CdAl2SO3 [R-3m, #166]; GGA-PBEsol; mixing energy relative to CdAl2O4 and CdAl2S4 in the Fd-3m structure: 163.0 meV/atom
CdAl2S2O2 [Imma, #74]; DFT-LDA (remark: doubtful: it includes the strain energy of another functional's geometry); mixing energy relative to CdAl2O4 and CdAl2S4 in the Fd-3m structure: 203.0 meV/atom